Computed values

KInSe2 in I4/mcm
functional: DFT-PBEsol
lowest optical-branch frequency at the BZ center (negative for an imaginary mode): 62.64 cm-1
average ε_∞: 6.140
average linear CTE at 300 K: 27.32 ppm/°C
α_⊥c(300 K): 33.51 ppm/°C
linear thermal expansion coefficient parallel to the c axis at 300 K: 14.94 ppm/°C
Grüneisen coefficient at a temperature of 300 K: 1.277

GaAlN2 in P3m1, -2.4% biaxial strain in the (0001) plane
functional: optB88-vdW
hole effective mass m_h* harmonically averaged over directions: 0.575 m0
energy difference ΔE with respect to the unstrained lattice: 17.55 meV per atom
average in-plane normal stress (+ tensile, − compressive): -11.23 GPa